First-principles data

r2SCAN run on InAs (F-43m) with Ti on 3.12% of the In sites (5.6×10²⁰ cm⁻³), periodic array of neutral dopants, at the undoped r2SCAN+rVV10 lattice, site symmetry -42m, no spin-orbit coupling (remark: not checked against measurements; another form is close in energy, and other methods may prefer it) finished: average energy of the next-to-lowest majority-spin Ti d band within the conduction band, from the valence band edge = 1.45 eV, bottom of the second-lowest majority-spin titanium d level in the conduction band above the valence band edge = 1.01 eV, top of the second-lowest spin-majority Ti d sub-band lying in the conduction band relative to the valence band maximum = 2.38 eV, fractional occupancy of the second-lowest Ti d-derived level in the conduction band, majority spin = 0.0 %, Ti site projection of the second-lowest spin-majority Ti d-derived conduction-band state = 56 %